With RPBE, we obtain for boundary diffusion of Ti in hcp Ru along the (11-21)[1-100] symmetric tilt boundary (remark: the same calculation in r2SCAN missed its lab check) a migration barrier of the pair of substitutional Ti and a vacancy on Ru sites (along [1-100]) of 1.39 eV and a migration barrier of the pair of substitutional Ti and a vacancy on Ru sites (along [11-2-6]) of 1.41 eV.

With r2SCAN+rVV10, we obtain for Ti diffusion along the coincidence interface of Ru(0001) with two sheets of graphene (13:16 coincidence cell, 13.9° rotation, graphene strained -1% and -1%) (remark: the same calculation in r2SCAN missed its lab check; an idealized interface) a migration barrier of the pair of substitutional Ti and a vacancy on Ru sites (along [2-1-10]) of 2.15 eV and a migration barrier of the pair of substitutional Ti and a vacancy on Ru sites (along [01-10]) of 2.15 eV.